According to LAK on r2SCAN geometries, an O atom (bonded to 1 In, 1 Ga and 1 Zn; 2.77 Å from the defect) at interstitial H (charge -1; as H on metal; nearest metals In at 1.7 Å, Ga at 2.9 Å, In at 2.9 Å, Ga at 3.4 Å and Ga at 3.5 Å) in underdense amorphous InGaZnO4 of density 5.53 g/cm³ (remark: such values missed their lab check; a learned potential made the glass; usually not the lowest form at this charge; includes a lasting rearrangement of the glass) has a nuclear quadrupole coupling constant C_Q of ¹⁷O of 4.63 MHz.
At the r²SCAN level, an O atom (bonded to 2 In and 2 Zn; 3.33 Å from the defect) at an O vacancy (charge 0; the missing O was bonded to 2 In and 1 Zn; nearest metals In at 1.7 Å, Zn at 1.7 Å, In at 1.8 Å, Zn at 3.4 Å and Zn at 3.5 Å) in amorphous oxide of In and Zn in the atomic ratio 1:1 (remark: such values missed their lab check; a learned potential made the glass; the sign means little, as η is near 1) shows a nuclear quadrupole coupling constant C_Q of ¹⁷O of -2.67 MHz and an electric-field-gradient (EFG) asymmetry η of 0.95.
According to HSE06 on r2SCAN geometries, an O atom (bonded to 3 In; 2.83 Å from the defect) (the higher in coupling of 2 such) at interstitial H (charge +1; as a hydroxyl; nearest metals In at 2.7 Å, In at 2.8 Å, In at 3.1 Å, In at 3.2 Å and In at 3.2 Å) in amorphous In2O3 (remark: such values missed their lab check; a learned potential made the glass; includes a lasting rearrangement of the glass; the sign means little, as η is near 1) has a nuclear quadrupole coupling constant C_Q of ¹⁷O of 5.78 MHz.